First-principles data

aqueous equilibrium [Ni(C4H5O6)(H2O)4]⁺ + H2O ⇌ [Ni(C4H4O6)(H2O)5] + H⁺, ligand, in any protonation state: L-tartrate
functional: LC-ωPBE-D3(BJ)/SMD//B3LYP-D4 with no outer waters and a literature proton hydration energy
remark: the same calculation in ωB97M-V/SMD missed its lab check; the method's mean absolute error on like measurements is 4.1 log units
ionisation constant pKa at 25 °C: 4.5

Au (space group Fm-3m), In on Au's site
functional: RPBE
remark: the same calculation in PBEsol missed its lab check
principal value of the isotropic elastic dipole tensor, P (positive = expansive): 2.8 eV

unsupported 8-cation-layer (101) slab cleaved from ferroelectric o-ZrO<sub>2</sub> (Pca21), polar axis ∥ c, 1×2 cell (74 Å²), OH⁻ adsorption on the (+) face and H⁺ adsorption on the (−) face, 3 each per cell
functional: r2SCAN+rVV10
remark: not checked against measurements; sensitive to the arrangement of H
E<sub>vac</sub>(P+ face) − E<sub>vac</sub>(P− face): 0.92 eV
shift in bulk-based ionization potential from the bare-slab value (averaged over both surfaces): -0.80 eV

an N dangling bond (backed by two Si) near the interface of Si2N2O on Si(001), 4.6 Å into the amorphous Si2N2O from interface 1, total charge 0, reaction: N-H + H′2 → N-H′ + HH′
functional: HISS
remark: one path at one site in one model; not checked against measurements
ΔE<sub>IS</sub> relative to a lone neutral passivated DB and H<sub>2</sub> gas: 0.52 eV
transition-state energy E<sub>TS</sub> referenced to the isolated neutral passivated dangling bond and H<sub>2</sub>(g): 2.42 eV
E<sub>final</sub> − [E(isolated neutral passivated site) + E(H<sub>2</sub>, gas)]: 0.52 eV

2H-WS<sub>2</sub> (space group P6<sub>3</sub>/mmc), Ba<sub>W</sub>, each chemical potential set to the energy per atom of the pure element
functional: rev-vdW-DF2 with HSE06 band edges
remark: not converged with the cell's size; not checked against measurements
formation energy (E<sub>F</sub> = E<sub>g</sub>/2): 5.02 eV
favoured charge state with the Fermi energy at the middle of the band gap: -1 e

interstitial O in amorphous In-Ga oxide (In:Ga = 2:1), at a site where it rests at charge 0 as a peroxide ion, with O bonded to Ga at 2.03 Å, In at 2.17 Å, In at 2.58 Å, and O bonded to Ga at 2.13 Å, In at 2.23 Å
functional: DD-PBE0
remark: a learned potential made the glass; not checked against measurements, and a related check on crystals missed; one site in one model
(0/2−) transition level below the conduction band: 0.79 eV
(0/2−) transition level above the valence band: 2.43 eV

β-Si3N4 (space group P63/m), N on Si's site, charge +1, Cs symmetry, local vibrational mode: the only one, mostly of atoms other than the defect's N, in a phonon gap
functional: DFT (r2SCAN)
mode kinetic energy fraction on N at 1.53 Å from the defect's N: 0.24
mode kinetic energy fraction on N at 1.51 Å from the defect's N: 0.18
mode kinetic energy fraction on N at 1.55 Å from the defect's N: 0.14
mode kinetic energy fraction on N at 1.54 Å from the defect's N: 0.13

ZnO (space group P63mc) with 1.39% In occupancy of the Zn sites (5.9×10²⁰ In atoms per cm³), periodically doped with neutral impurities, r2SCAN cell parameters from before doping, excluding SOC
functional: DFT (r2SCAN)
remark: not checked against measurements
ratio of free-electron concentration to dopant concentration: 1

clean (0001) facet of α-phase Al<sub>2</sub>O<sub>3</sub>, ordered monolayer of the carboxylic acid C9H18O2 (R-COOH → RCOO* + H*, R = octyl, H* on a surface anion), 5.11 × 10¹⁴ molecules/cm², 1 per cell
functional: rev-vdW-DF2
remark: this kind of calculation missed its lab check
coating thickness t (highest atom of the surface before coating to highest atom of the monolayer, H ignored): 11.8 Å

InAs (F-43m) with Si on 1.56% of the As sites (2.8×10²⁰ cm⁻³), periodic array of neutral dopants, at the undoped r2SCAN+rVV10 lattice, no spin-orbit coupling
functional: TASK on r2SCAN geometries
remark: the same calculation in HSE06 missed its lab check
calculated E<sub>g</sub>(charged) − E<sub>g</sub>(neutral) for the undoped host with as many holes in jellium: 0.006 eV
optical bandgap increase of the undoped host with as many holes in a homogeneous neutralizing background: 0.251 eV
optical effective mass for the same hole doping modelled by a uniform neutralising background instead of dopants: 0.452 m₀
unscreened plasma energy of the undoped host at the same hole concentration with a jellium background: 0.920 eV

Si0.5Ge0.5(100)-(2×1), with one H on each dimer atom, reaction Si-H* + ZnEt2 → Si-ZnEt* + C2H6 (ligand exchange on a hydrogen-ended surface), 1.22 nm² cell
functional: HSE06-D3(BJ)//r2SCAN+rVV10
remark: not checked against measurements; one random arrangement of the alloy
pre-reaction adsorption energy, negative when bound: -0.66 eV
E(separated products) − E(separated reactants): -1.26 eV
ΔE<sub>rxn</sub> from the separated reactants to the adsorbed products, prior to desorption: -1.53 eV
product desorption energy: 0.27 eV

reaction Ru(CH3)Cp(CO)2(g) + 14 N2O(g) → Ru(s) + 8 CO2(g) + 4 H2(g) + 14 N2(g)
functional: CCSD(T) with measured sublimation enthalpies
reaction enthalpy at 298 K: -42.84 eV

amorphous ternary oxide containing gallium and zinc in a mole ratio of 1 to 2, O atom (neighbours Zn at 1.93 Å (which has 3 O), Zn at 1.93 Å (4 O), Zn at 1.99 Å (4 O), Zn at 2.27 Å (4 O); 2.51 Å from the defect) at interstitial H (charge 0; as H on metal; nearest metals Zn at 1.7 Å, Zn at 1.9 Å, Ga at 2.9 Å, Zn at 3.6 Å and Ga at 3.7 Å)
functional: DFT (r2SCAN)
remark: a learned potential made the glass; the structure isn't a minimum in HSE06; this form is never the stable one in HSE06
isotropic ¹⁷O hyperfine constant a<sub>iso</sub>: -31.0 MHz
principal ¹⁷O HFCC (smallest in magnitude): -9.5 MHz
intermediate-magnitude principal value of the ¹⁷O hyperfine tensor: -10.1 MHz
largest-magnitude ¹⁷O A-tensor principal component: -73.3 MHz

Pd5InSe (space group P4/mmm), r2SCAN structure
functional: HSE06 + Boltzmann transport with a constant mean free path
remark: the same calculation in r2SCAN missed its lab check
low-field Hall coefficient R<sub>0</sub> for H ∥ a at T = 295 K: -9.08 ×10⁻¹⁰ m³/C
low-field ordinary Hall coeff. (295 K, B ∥ c, n-type negative): 0.740 ×10⁻¹⁰ m³/C
ordinary R<sub>H</sub> at 295 K (low-field limit, directional average, negative if electron-like): -5.81 ×10⁻¹⁰ m³/C

Chevrel phase CdMo<sub>6</sub>Se<sub>8</sub>, at the r2SCAN equilibrium geometry
functional: LAK
areal ballistic conductance for transport normal to the (0001) plane: 0.170 ×10¹⁵ S/m²
areal ballistic conductance for transport normal to the (10-10) plane: 0.149 ×10¹⁵ S/m²
areal ballistic conductance for transport normal to the (11-20) plane: 0.147 ×10¹⁵ S/m²
areal ballistic conductance for transport normal to the (10-11) plane: 0.157 ×10¹⁵ S/m²

isolated neutral Ga–Hg atom pair, lowest-energy electronic state found
functional: scalar-relativistic r2SCAN
ε<sub>HOMO</sub>(R = 0.8 Å): -5.15 eV
ε<sub>HOMO</sub>(R = 0.9 Å): -5.34 eV
ε<sub>HOMO</sub>(R = 1 Å): -4.84 eV
ε<sub>HOMO</sub>(R = 1.1 Å): -5.35 eV
ε<sub>HOMO</sub>(R = 1.2 Å): -5.08 eV
ε<sub>HOMO</sub>(R = 1.3 Å): -4.74 eV

hydrogenated amorphous silicon carbonitride (a-SiCN:H, 21 at.% H, Si<sub>46</sub>N<sub>32</sub>C<sub>26</sub>H<sub>28</sub> cell), one Ne atom
functional: r2SCAN+rVV10
remark: not checked against measurements; the glass is a bond-switching model; in some cells counted from a lower form of the glass
energy of solution at the energetically preferred site (w.r.t. the free gas, negative means bound, median of 5 model cells): -0.15 eV
energy of solution from the free gas into the most stable site, zero-point energy included (negative if bound, median of 5 simulation cells): -0.14 eV

amorphous ternary oxide containing gallium and zinc in a mole ratio of 5 to 1, Ga atom (neighbours O at 1.82, 1.89, 1.91 and 1.92 Å; nearest metal Ga at 3.11 Å; 1.91 Å from the defect) at an O vacancy (charge +2; the missing O was bonded to 4 Ga; nearest metals Ga at 1.9 Å, Ga at 2.1 Å, Ga at 2.2 Å, Ga at 2.4 Å and Ga at 3.6 Å)
functional: LAK on r2SCAN geometries
remark: such values missed their lab check; a learned potential made the glass
⁷¹Ga C_Q: -20.9 MHz
EFG asymmetry parameter η: 0.32

α-quartz SiO<sub>2</sub>, Os<sub>Si</sub>, charge +1, spin 1/2, about C2 symmetry, nucleus: O with 2 Si at 1.60 to 1.63 Å, 3.47 Å from the atom with the most spin, mean of 2 alike
functional: hybrid DFT (HSE06)
¹⁷O HFC principal value A<sub>ii</sub> (lowest in magnitude): -0.24 MHz
intermediate-magnitude principal value of the ¹⁷O hyperfine tensor: -0.35 MHz
¹⁷O principal hyperfine coupling constant (largest in magnitude): -1.57 MHz
core spin-polarisation contribution to A<sub>iso</sub>(¹⁷O): 0.21 MHz

polar orthorhombic (Pca21) HfO2 with Sc on 3.12% of the cation sites and H on 1.56% of the anion sites, stress-free, one quasi-random Hf31ScO63H cell
functional: r2SCAN+rVV10
remark: not checked against measurements
bulk modulus (Voigt–Reuss–Hill average): 227 GPa
polycrystalline shear modulus in the Hill approximation: 119 GPa

gas-phase dissociative electron attachment e⁻ + AlH(OMe)2 → Al(OMe)2 + H⁻
functional: ωB97M-V//ωB97X-D3(BJ)
remark: not checked against measurements
thermodynamic energy threshold E<sub>thr</sub> at 0 K: 2.99 eV

amorphous InGaZnO_x (In/Ga/Zn molar ratio 2/2/1), O atom (bonded to 1 In and 2 Ga at 1.82 to 2.23 Å), defect-free, melt-quenched sample 3
functional: LAK on r2SCAN geometries
remark: such values missed their lab check; a learned potential made the glass
¹⁷O quadrupole coupling constant (C_Q): 4.71 MHz

the reaction SiCH3* + H* → CH4* + Si* on Si-terminated hexagonal MoSi2(10-11)
functional: optB88-vdW//rev-vdW-DF2
remark: the same calculation in rev-vdW-DF2 missed its lab check
E<sub>TS</sub> − E<sub>IS</sub>, with the reactants adsorbed separately as the initial state: 2.18 eV

formation of [Ni(N<sub>2</sub>H<sub>4</sub>)(H<sub>2</sub>O)<sub>5</sub>]²⁺ from [Ni(H<sub>2</sub>O)<sub>6</sub>]²⁺ and N<sub>2</sub>H<sub>4</sub> in aqueous solution with release of H<sub>2</sub>O, ligand, in any protonation state: hydrazine
functional: r2SCAN-D4/SMD//B3LYP-D4 with 12 explicit outer waters
remark: the same calculation in ωB97M-V/SMD missed its lab check; the method's mean absolute error on like measurements is 1.9 log units
log10 of the stability constant at 25 °C: 4.6